r2SCAN meta-GGA run on In2AgY2 in C2/m, monoclinic finished: optical dielectric constant (real part, 633 nm) = -2.2, imaginary part of the dielectric constant at a wavelength of 633 nm = 11
r2SCAN meta-GGA run on AlPt7Si2 in I4/mmm, tetragonal finished: optical dielectric constant (real part, 633 nm) = -0.31, imaginary part of the dielectric constant at a wavelength of 633 nm = 26
r2SCAN meta-GGA run on MoP2 in C2/m, monoclinic finished: optical dielectric constant (real part, 633 nm) = 21, imaginary part of the dielectric constant at a wavelength of 633 nm = 14
r2SCAN meta-GGA run on LaCu4Au8 in I4/mmm finished: optical dielectric constant (real part, 633 nm) = -11, imaginary part of the dielectric constant at a wavelength of 633 nm = 13
r2SCAN meta-GGA run on Al2GaPtBa2 in P4mm, tetragonal finished: optical dielectric constant (real part, 633 nm) = -4.4, imaginary part of the dielectric constant at a wavelength of 633 nm = 18
r²SCAN+rVV10 run on Bi4Au2Pd in C2/m, monoclinic finished: optical dielectric constant (real part, 633 nm) = -21, imaginary part of the dielectric constant at a wavelength of 633 nm = 17
r2SCAN meta-GGA run on Eu3Ga5 in Cmcm finished: optical dielectric constant (real part, 633 nm) = 8.7, imaginary part of the dielectric constant at a wavelength of 633 nm = 22
r2SCAN meta-GGA run on Ba2Pd6ZnGe in C2/m finished: optical dielectric constant (real part, 633 nm) = 3.0, imaginary part of the dielectric constant at a wavelength of 633 nm = 19
r2SCAN meta-GGA run on SnIn5Y2 in Pbam, orthorhombic finished: optical dielectric constant (real part, 633 nm) = -17, imaginary part of the dielectric constant at a wavelength of 633 nm = 26
r2SCAN meta-GGA run on Ni5Mg2Si4 in Fmmm, orthorhombic finished: optical dielectric constant (real part, 633 nm) = -2.4, imaginary part of the dielectric constant at a wavelength of 633 nm = 15
r2SCAN meta-GGA run on Au4Mg3 in R-3, rhombohedral finished: optical dielectric constant (real part, 633 nm) = -25, imaginary part of the dielectric constant at a wavelength of 633 nm = 16
r2SCAN meta-GGA run on Zn3Pt4Hf2 in C2/m, monoclinic finished: optical dielectric constant (real part, 633 nm) = 2.4, imaginary part of the dielectric constant at a wavelength of 633 nm = 26
r²SCAN+rVV10 run on Sn2ZnCuAs4 in I-4, tetragonal finished: optical dielectric constant (real part, 633 nm) = 7.9, imaginary part of the dielectric constant at a wavelength of 633 nm = 9.2
r2SCAN meta-GGA run on ZnSrSi2 in Cmcm, orthorhombic finished: optical dielectric constant (real part, 633 nm) = 1.6, imaginary part of the dielectric constant at a wavelength of 633 nm = 14
r2SCAN meta-GGA run on Ti2PtCuGa2 in P-6m2 finished: optical dielectric constant (real part, 633 nm) = 1.2, imaginary part of the dielectric constant at a wavelength of 633 nm = 22
r2SCAN meta-GGA run on AgCu7 in Pmmm, orthorhombic finished: optical dielectric constant (real part, 633 nm) = -11, imaginary part of the dielectric constant at a wavelength of 633 nm = 7.6
r2SCAN meta-GGA run on Rh7Sr2P6 in P-421m, tetragonal finished: optical dielectric constant (real part, 633 nm) = 5.2, imaginary part of the dielectric constant at a wavelength of 633 nm = 21
r2SCAN meta-GGA run on Ir2CaSb2 in P4/nmm, tetragonal finished: optical dielectric constant (real part, 633 nm) = -4.2, imaginary part of the dielectric constant at a wavelength of 633 nm = 14
r2SCAN meta-GGA run on Sn4Al3MgBa2 in P-4m2, tetragonal finished: optical dielectric constant (real part, 633 nm) = 9.3, imaginary part of the dielectric constant at a wavelength of 633 nm = 24
r2SCAN meta-GGA run on InFeZr2 in P4/mmm, tetragonal finished: optical dielectric constant (real part, 633 nm) = 7.0, imaginary part of the dielectric constant at a wavelength of 633 nm = 25
r2SCAN meta-GGA run on AuNiY2 in P21/m, monoclinic finished: optical dielectric constant (real part, 633 nm) = -4.5, imaginary part of the dielectric constant at a wavelength of 633 nm = 18
r2SCAN meta-GGA run on AlAu3Mg2La3 in Amm2, orthorhombic finished: optical dielectric constant (real part, 633 nm) = -6.1, imaginary part of the dielectric constant at a wavelength of 633 nm = 20
r2SCAN meta-GGA run on AuNb3C in Cmcm, orthorhombic finished: optical dielectric constant (real part, 633 nm) = 3.4, imaginary part of the dielectric constant at a wavelength of 633 nm = 26
r2SCAN meta-GGA run on Ta2Nb3Al in Cmmm finished: optical dielectric constant (real part, 633 nm) = -7.1, imaginary part of the dielectric constant at a wavelength of 633 nm = 27